Computed values

compound & system & theory & remark & mean out-of-plane relative permittivity over a field sweep of ±1 MV cm⁻¹ & polarization change ΔP_⊥ under 1 MV/cm applied normal to the layers [μC cm⁻²] & energy storage density at 1 MV/cm perpendicular to the layers [J/cm³] \\
\hline
(110)-oriented CaTiO₃/CaZrO₃ perovskite superlattice & 1 and 1 cation planes in turn, stress-free, space group P21/c, pseudocubic axes a ≤ b, single domain at 0 K and fixed strain & PBEsol & the same calculation in r2SCAN+rVV10 missed its lab check; r2SCAN+rVV10 overestimates undoped CaTiO3's permittivity & 38.7 & 3.34 & 1.66 \\